Computed values

formula, symmetry, case, functional, ionization energy [eV]
rhombohedral C12H24INaO6, R-3, "(01-12) slab, 2 H (out of H3C) termination above H (out of H2C2O), C, C (out of HC), H and NaO2I, from the bulk band edges", r2SCAN+rVV10, 4.9